According to DFT-r2SCAN, the (11-23) face of anti-NiAs-type rhodium monoboride has a work function of 4.9 eV.